Computed values

crystal	symmetry	method	calculated band gap [eV]
Ag3Ba2O4Br2	I4/mmm	rev-vdW-DF2	0.00